Calculated properties

1. ordinary-density a-SiO2 constructed with a bond-switching algorithm, one triplet O2 molecule: transition-state theory on r2SCAN+rVV10 (remark: this method missed its lab check on average over such films; the glass is a bond-switching model; the search can miss sites where the gas takes an electron or reacts; uncertain by an order of magnitude or more; this model of silica is too open, and so too permeable) base-10 logarithm of the dilute-gas permeability P in mol/(m s Pa) at 25 °C, median across 5 cells -23.2, base-10 logarithm of the dilute-gas permeability P in mol/(m s Pa) at 200 °C, median across 5 cells -20.3, base-10 logarithm of the dilute-gas permeability P in mol/(m s Pa) at 400 °C, median across 5 cells -18.8, base-10 logarithm of the dilute-gas permeability P in mol/(m s Pa) at 900 °C, median across 5 cells -17.1